{"formula": "alpha-PdCl2(110)", "case": "reaction Pd(OCH3)* + Cl* → Pd vacancy + PdCl(OCH3)(g) at a top Pd atom (originally bonded to 4 Cl), A = 1.55 nm² per surface cell", "xc": "HSE06-D3(BJ)//r2SCAN+rVV10", "remark": "not checked against measurements", "desorption energy of the etching product [eV]": 5.38}
{"formula": "LaCl3 surface with (10-10) orientation", "case": "reaction La(C2H5)* + 2 Cl* → La vacancy + LaCl2(C2H5)(g) at a top La atom (originally bonded to 8 Cl), A = 1.96 nm² per surface cell", "xc": "HSE06-D3(BJ)//r2SCAN+rVV10", "remark": "not checked against measurements", "desorption energy of the etching product [eV]": 4.81}